First-principles data

| formula | symmetry | system | method | remark | result | measured |
|---|---|---|---|---|---|---|
| AlB3P3As | Pm | tellurium atom occupying an arsenic lattice site (Te_As), on 1 of 8 sublattice sites | r²SCAN+D3(BJ)-ATM | - | ΔE_sub 2.41 eV | - |
| TaS2 | - | arsenic atom occupying a sulfur lattice site (As_S) in a sheet, 12.5% As-doped | MS2 | doubtful: the cells may differ in a second way, such as a distortion that only some of them made, so their differences needn't come from the stated change | DOS within ~0.4 eV of EF 0.618 states/eV per atom | - |
| SrBiSe2F | P4/nmm | sheet, 1 layer | HSE06+D3 | - | ionization energy 5.42 eV | - |
| Ag2CdGeS4 | Pmn21 | Si substituting for Ge, 1 in 4 | DFT (r2SCAN) | - | computed max. energy gap near EF 1.209 eV; computed ε(lowest unoccupied) − ε(highest occupied) 1.209 eV | undoped Ag2CdGeS4 (orthorhombic): band gap = 2.32 eV |
| (100)-oriented EuCoGe3 surface | I4mm | film thickness 4.2 Å | MACE-MPA-0 (machine-learned potential) | - | surface energy σ 0.91 J/m^2 | - |
| Ba2CuGa3Ge4 | C222 | silicon atom occupying a gallium lattice site (Si_Ga) (4-fold site), on 1 of 9 sublattice sites | DFT (r2SCAN) | doubtful: the k-mesh, or the interpolation on it, may be too coarse | cell length a 6.569 angstrom; unit cell dimension b 6.617 angstrom | - |
| (110)-oriented CePdIn4 surface | Cmcm | film thickness 4.4 Å | BEEF-vdW | - | DOS within ~0.2 eV of EF 2.668 states/eV per atom; highest spin moment of any atom 1.054 μ_B | - |
| (100)-oriented ordered In0.4Ga0.4Al0.2N surface | C2 | film thickness 11.1 Å | MS1 | - | ionization energy 4.25 eV | - |
| BaTiAs2O8 | P-3 | neutral As vacancy, 36-atom cell | DFT (r2SCAN) | - | mean outward relaxation of the nearest neighbours around the defect -0.415 angstrom; largest displacement of a host atom 1.673 angstrom | - |
| LaYAl2 | P4/mmm | gallium atom occupying an aluminum lattice site (Ga_Al), on 1 of 16 sublattice sites | optB88-vdW | - | DOS within ~0.4 eV of EF 0.508 states/eV per atom | - |
| (10-10)-oriented PdAuSb2 surface | P-3m1 | film thickness 11.1 Å | DFT (PBEsol) | - | computed electronic band gap 0.00 eV | - |
| Sr2AuZn5 | P21/m | lithium atom occupying a gold lattice site (Li_Au), on 1 of 4 sublattice sites | DFT (r2SCAN) | - | cell length a 4.480 angstrom; unit cell dimension b 9.230 angstrom; c-axis length 8.705 angstrom; average bond length at the dopant site (3 nearest neighbors) 2.762 angstrom; ΔV/V (per-atom volumes) 1.107 % | - |
| MgTaGe | P4/nmm | (100) surface, 11.9 Å film | hybrid DFT (HSE06) | - | work function φ 4.23 eV | - |
| CaWO4 | I41/a | Sb substituting for W, 25% Sb | mTASK | - | computed max. energy gap near EF 4.951 eV; computed ε(lowest unoccupied) − ε(highest occupied) 0.000 eV | - |
| (001)-oriented rock-salt NdP surface | - | film thickness 5.8 Å | HSEsol | doubtful: it includes the strain energy of another functional's geometry | surface energy σ 0.66 J/m^2 | - |
| Ti4Au4AlIn3 | Imm2 | - | DFT (PBEsol) | - | enthalpy of formation -0.36 eV/atom | - |
| La2Pt4Ga3Si | C222 | - | HSEsol | - | DOS within ~0.4 eV of EF 0.408 states/eV per atom | - |
| (010)-oriented NiV2O6 surface | Amm2 | film thickness 5.3 Å | hybrid DFT (HSE06) | - | ⟨dNN⟩ 1.709 angstrom; film thickness (nucleus to nucleus) 5.707 angstrom; minimum interatomic distance 1.559 angstrom | - |
| Mg2Pd5Au5 | C2/m | neutral Au vacancy (next to 2 Au, 4 Mg and 6 Pd), 36-atom cell | DFT (r2SCAN) | - | mean outward relaxation of the nearest neighbours around the defect -0.056 angstrom; largest displacement of a host atom 0.126 angstrom | - |
| (010)-oriented Ba2NiB2O6 surface | C2/m | film thickness 7.9 Å | AM05 | - | ionization energy 4.12 eV | - |
| Li2ScMnSe4 | P2/m | S substituting for Se (next to 3 Li, 2 Mn and 1 Sc), 1 in 16 | DFT (PBEsol) | - | ΔE_sub -0.31 eV | - |
| Mn2Ga5 | - | film, in (100) orientation,, roughly 9 angstroms thick | hybrid DFT (HSE06) | - | magnetization M 0.93 μB per atom | - |
| Al3PAs2 | Pm | - | hybrid DFT (HSE06) | - | computed max. energy gap near EF 2.062 eV; computed ε(lowest unoccupied) − ε(highest occupied) 2.062 eV | - |
| BaSnCuSe3 | P21/m | - | MACE-MPA-0 (machine-learned potential) | - | bulk modulus B 32 GPa | - |
| YGa6 | P4/nbm | neutral Ga interstitial, 28-atom cell | DFT (PBEsol) | - | DOS within ~0.4 eV of EF 0.256 states/eV per atom | - |
| GeSi2C3 | Cm | B substituting for Si (3-fold site), 1 in 12 | PET-OMAD-S (machine-learned potential) | - | ΔE_sub 0.60 eV | - |
| KMgCuS2 | P2/c | - | DFT (r2SCAN) | - | cell length a 7.116 angstrom; unit cell dimension b 5.381 angstrom; c-axis length 6.440 angstrom | - |
| Y2HfN3 | P-3m1 | - | DFT (PBEsol) | - | DOS within ~0.4 eV of EF 0.183 states/eV per atom | - |
| Co7Cu3 | P3m1 | - | hybrid DFT (HSE06) | doubtful: the cell isn't fully relaxed | DOS within ~0.4 eV of EF 0.352 states/eV per atom; spin polarisation of the electronic states near the Fermi level -35.29 %; highest spin moment of any atom 2.167 μ_B | - |
| MoAs2 | Cmc21 | (100) surface, 9.7 Å film | r²SCAN+SOC | - | work function φ 4.16 eV | - |
| Nb4AlGeC2 | P-6m2 | - | rev-vdW-DF2 | - | DOS within ~0.4 eV of EF 0.428 states/eV per atom | - |
| SnTaO3 | C2 | gallium atom occupying a tin lattice site (Ga_Sn) (site 2 of 2), on 1 of 6 sublattice sites | DFT (r2SCAN) | doubtful: the moment doesn't fit the electron count, so bands are partly filled on this k-mesh | net μ_spin per cell 0.778 μ_B; highest spin moment of any atom 0.034 μ_B | - |